Computed values

BCuOSe (Cc) was studied in GGA-PBEsol, where its min. B–1NN distance equals 1.398 Å and its maximum distance from B to its first-shell neighbors equals 1.403 Å.